Compound	Space group	System	Theory	Remark	Result
La2GaTe	R-3m	-	PET-MAD-S 1.6 (machine-learned potential)	-	shear modulus (Hill average) 19.81 GPa; Young's modulus (Hill average) 52.65 GPa; energy relative to the Cmcm structure 103.3 meV/atom; Poisson's ratio (Hill average) 0.329; longitudinal speed of sound in a polycrystal 3.606 km/s; transverse speed of sound in a polycrystal 1.820 km/s
Y<sub>3</sub>Ag<sub>2</sub>Al<sub>7</sub>	R-3m	-	PET-MAD-S 1.6 (machine-learned potential)	-	shear modulus (Hill average) 49.42 GPa; Young's modulus (Hill average) 122.7 GPa; elastic constant C11 141.7 GPa; elastic constant C12 39.04 GPa; elastic constant C13 52.21 GPa; elastic constant C33 143.9 GPa
CsCdInP<sub>2</sub>	C2/m	-	PET-MAD-S 1.6 (machine-learned potential)	-	shear modulus (Hill average) 12.60 GPa; Young's modulus (Hill average) 33.02 GPa; Poisson's ratio (Hill average) 0.310; longitudinal speed of sound in a polycrystal 3.172 km/s; transverse speed of sound in a polycrystal 1.663 km/s; elastic Debye temperature 176.7 K
Ta<sub>5</sub>Ge<sub>2</sub>C<sub>3</sub>	R-3m	-	PET-OMAD-S (machine-learned potential)	-	shear modulus (Hill average) 103.2 GPa; Young's modulus (Hill average) 266.7 GPa; elastic constant C11 308.4 GPa; elastic constant C12 132.1 GPa; elastic constant C13 184.0 GPa; elastic constant C33 313.0 GPa
MnAl<sub>2</sub>SnO<sub>6</sub>	R3	-	r2SCAN meta-GGA	-	shear modulus (Hill average) 104.5 GPa; Young's modulus (Hill average) 266.5 GPa; elastic constant C11 390.6 GPa; elastic constant C12 164.2 GPa; elastic constant C13 100.0 GPa; elastic constant C33 302.0 GPa
Sc3Sn	Pm-3m	on the lattice of Ti3Sn	MACE-MPA-0 (machine-learned potential)	-	shear modulus (Hill average) 78.05 GPa; Young's modulus (Hill average) 199.7 GPa; elastic constant C11 215.5 GPa; elastic constant C12 118.6 GPa; elastic constant C44 107.4 GPa; Poisson's ratio (Hill average) 0.279
Zr<sub>5</sub>O<sub>8</sub>	R-3m	-	MACE-MPA-0 (machine-learned potential)	doubtful: it relaxed to a cell whose proportions differ from the given one's by over 8%	shear modulus (Hill average) 46.13 GPa; Young's modulus (Hill average) 122.1 GPa; elastic constant C11 212.7 GPa; elastic constant C12 93.08 GPa; elastic constant C13 88.61 GPa; elastic constant C33 120.2 GPa
Co<sub>3</sub>Pt<sub>2</sub>Pd<sub>5</sub>	P4/mmm	-	PET-OMat-S (machine-learned potential)	-	shear modulus (Hill average) 73.56 GPa; Young's modulus (Hill average) 191.9 GPa; elastic constant C11 300.2 GPa; elastic constant C12 78.00 GPa; elastic constant C13 126.8 GPa; elastic constant C33 215.1 GPa
RbKHgSb	P-3m1	-	PET-OMAD-S (machine-learned potential)	-	shear modulus (Hill average) 6.70 GPa; Young's modulus (Hill average) 17.51 GPa; energy relative to the P-6m2 structure -4.60 meV/atom; Poisson's ratio (Hill average) 0.308; longitudinal speed of sound in a polycrystal 2.172 km/s; transverse speed of sound in a polycrystal 1.145 km/s
Sr2CaMgCu4Sb4	C2/m	-	PET-OMat-S (machine-learned potential)	-	shear modulus (Hill average) 24.27 GPa; Young's modulus (Hill average) 62.01 GPa; Poisson's ratio (Hill average) 0.278; longitudinal speed of sound in a polycrystal 3.717 km/s; transverse speed of sound in a polycrystal 2.062 km/s; elastic Debye temperature 237.8 K
Cd2HgSe3	Imm2	-	r2SCAN meta-GGA	-	shear modulus (Hill average) 14.71 GPa; Young's modulus (Hill average) 40.26 GPa; Poisson's ratio (Hill average) 0.369; longitudinal speed of sound in a polycrystal 3.356 km/s; transverse speed of sound in a polycrystal 1.531 km/s
La<sub>2</sub>NAs	P4/mmm	-	r2SCAN meta-GGA	-	shear modulus (Hill average) 54.92 GPa; Young's modulus (Hill average) 136.0 GPa; elastic constant C11 157.0 GPa; elastic constant C12 62.06 GPa; elastic constant C13 40.04 GPa; elastic constant C33 180.2 GPa